{"formula": "AlNi₂Pu", "sg": "R3̄m", "xc": "DFT-r2SCAN", "volume [Å³/atom]": 16}